* Ba4SrCaN2Bi2 (space group Cmmm): SevenNet-0 (machine-learned potential) ΔH_mix relative to Ba2SrNBi (P4/mmm) and Ba2CaNBi (P4/mmm) -3.513 meV per atom